* C2 Sb1 V1 (R3m): HSE03 calculated minimum direct band gap 1.011 eV
* Ge5 Si4 Sn1 (I-4m2), -2.4% (001) biaxial strain: HSE06 (remark: doubtful: the step to a band edge, which was taken from another method's bands, may not hold here) calculated minimum direct band gap 0.908 eV